First-principles data

Crystal  Space group  Case  Method  Remark  Result  expt.
Ti3AlN  Pm-3m  +1.2% uniaxial strain along [001]  MACE-MPA-0 (machine-learned potential)  -  E_strained − E_unstrained 1.205 meV atom⁻¹; applied uniaxial stress (σ > 0 for tension) 2.276 GPa  -
chalcopyrite CuGaTe2  -  +1.5% uniaxial strain along [100]  HSE06  -  calculated energy band gap 1.29 eV  unstrained CuGaTe2 (chalcopyrite, I-42d): band gap = 1.2 eV (300 K)
Hf4RhCu  Cmmm  -  r²SCAN  -  volume 18.5 Å^3/atom  -
C17H15PO4  #1  -  LDA  -  calculated smallest valence-to-conduction band gap at the same k-point 2.840 eV  -
SrMnBi2  #119  at 1.5 GPa  HSE06  -  net magnetic moment μ 0.00 μB per atom  -
TiNi2Pt  P4/mmm  -  PET-OMat-S (machine-learned potential)  without LO-TO splitting  highest optical phonon frequency at Γ 232 cm-1  -
TaW2S4Se2  #156  -  rev-vdW-DF2  -  calculated energy band gap 0.00 eV  -
Ru4IrCoSi2  #115  on the lattice of Fe4IrCoSi2  PBEsol+DMFT  -  calculated energy band gap 0.00 eV  -
In7GaAs4Bi4  Pm  -  HSE06  -  calculated energy band gap 0.00 eV  -
Sr3Ca3As4Sb2  #189  -  PET-OMAD-S+D3(BJ) (machine-learned potential)  -  K0 45 GPa  -
W3ReO12  #8  -  r²SCAN  -  density of states N(E) averaged over approximately EF ± 0.4 eV 0.122 states/eV per atom  -
Hg2CdTe3  #164  -  PBEsol  -  ΔHf -0.14 eV atom⁻¹  -
Cu2HfZr2S8  C2/m  -  OFR2  doubtful: it includes the strain energy of another functional's geometry  ΔHf -1.19 eV atom⁻¹  -
Re2IrNi3Ga2  #115  -  LDA  -  K0 276 GPa  -
N  #12  at 2 GPa  PBEsol+D3(BJ)  doubtful  orientationally averaged effective hole mass (harmonic average) 3.301 mₑ  -
Ni7Zn3  #12  -  r²SCAN  doubtful: it includes the strain energy of another functional's geometry  ΔHf -0.13 eV atom⁻¹  -